Task: estimate the rev-vdW-DF2 result for PdO2F5 (space group #1) (+1.2% uniaxial strain along [001]).
Answer: electronic density of states near the Fermi level (within about 0.2 eV) 0.729 states/eV per atom, strain-induced change in total energy 0.154 meV atom⁻¹ and stress along the uniaxial loading direction (positive for tension) 0.264 GPa